Computed values

Crystal  Space group  Method  Result
SnCdLi2  #225  r2SCAN+rVV10  crystal elongation from the Wulff construction 1; particle flatness (Wulff model) 1; surface energy weighted by Wulff facet area fractions 0.70 J/m2; formation energy of a 5-nanometer particle -0.225 eV/atom; Wulff crystal sphericity 0.95
Sr3Hg2Tl  Cmmm  r2SCAN+rVV10  volume per atom 31.2 Å³ per atom
Al2BaTe2Se2  #66  r2SCAN+rVV10  bulk modulus B 29 GPa
ScYCaO4  #62  HSE06  E_form -3.49 eV/atom